Computed values

Task: estimate the r2SCAN meta-GGA result for Ba3CoN3 (P63/m).
Answer: density 5.33 g/cm3, E_compound − E_competing phases -17 meV atom⁻¹ and cohesion energy 4.21 eV atom⁻¹

Q: What does DFT (PBEsol) give for BaSr₂Nb₄O₈Te (P2₁/m)?
A: The density is 6.20 g/cm3 and the E_compound − E_competing phases is 43 meV atom⁻¹.

Task: estimate the r2SCAN+rVV10 result for Ca4SnTe5 (R-3m).
Answer: density 4.74 g/cm3, E_compound − E_competing phases 21 meV atom⁻¹ and cohesion energy 4.06 eV atom⁻¹

In the lab, GdVO4 (I41/amd) shows a density of 5.47 g/cm³ (single crystal).
Task: estimate the r2SCAN meta-GGA result for gadolinium vanadate (I4₁/amd).
Answer: density 5.48 g/cm3, E_compound − E_competing phases -211 meV atom⁻¹ and cohesion energy 6.59 eV atom⁻¹